Simulation summary

borosilicate glass with four B to 15 Si (modelled as Si30B8O72), reaction Si-O + H2 → Si-H + H-O of one molecule with one Si-O bond, at one 1.63 Å bond picked for a low transition state and for a low product, with the attacked Si bonded to 4 O, and the leaving O to 1 B and 1 Si at an angle of 137° to the bond by r2SCAN+rVV10 (remark: this method missed its lab check on reaction energies; the glass is a bond-switching model) → ΔGr (T = 25 °C, pi = 1 bar for every gas) 1.09 eV, ΔGr (T = 400 °C, pi = 1 bar for every gas) 1.57 eV, ΔGr (T = 900 °C, pi = 1 bar for every gas) 2.22 eV
phosphosilicate glass with one P to eight Si (modelled as Si32P4O74), reaction P=O + HCl → P(Cl)-OH of one molecule with one P=O bond, at one 1.45 Å bond picked for a low transition state, with the attacked P bonded to 4 O, and the double bond's O to 1 P by r2SCAN+rVV10 (remark: this method missed its lab check on reaction energies; the glass is a bond-switching model) → ΔGr (T = 25 °C, pi = 1 bar for every gas) 1.25 eV, ΔGr (T = 400 °C, pi = 1 bar for every gas) 1.86 eV, ΔGr (T = 900 °C, pi = 1 bar for every gas) 2.64 eV
hydrogenated amorphous silicon carbonitride (a-SiCN:H, 21 at.% H, Si46N32C26H28 cell), reaction Si-H + H2 → Si-H + H2 of one molecule with one Si-H bond, attack at Si with 1 H, 1 N and 2 C nearest neighbors, breaking a typical 1.49 Å bond to H, itself attached to 1 Si by r2SCAN+rVV10 (remark: this method missed its lab check on reaction energies; the glass is a bond-switching model; this glass's gap and easiest reactions may be those of defects; an exchange, so it measures only a rearrangement of the glass) → ΔG_rxn (25 °C, gas-phase byproduct, each gas at 1 bar) 0.00 eV, ΔG_rxn (400 °C, gas-phase byproduct, each gas at 1 bar) 0.00 eV, ΔG_rxn (900 °C, gas-phase byproduct, each gas at 1 bar) 0.00 eV
amorphous Ta3N5, reaction Ta-N + HCl → Ta-Cl + H-N of one molecule with one Ta-N bond, at one 1.94 Å bond picked for a low product, with the attacked Ta bonded to 5 N, and the leaving N to 3 Ta at angles of 100° and 102° to the bond by r2SCAN+rVV10 (remark: this method missed its lab check on reaction energies; a learned potential made the glass; other bonds change too; the search is unsure in glasses with a metal; the molecule falls apart with no barrier; the attacked bond doesn't fully break) → ΔGr (T = 25 °C, pi = 1 bar for every gas) -0.55 eV, ΔGr (T = 400 °C, pi = 1 bar for every gas) 0.06 eV, ΔGr (T = 900 °C, pi = 1 bar for every gas) 0.83 eV